(11-20) ZnCaPH surface (R-3m), film thickness 4.0 Å by r2SCAN => EA 2.38 eV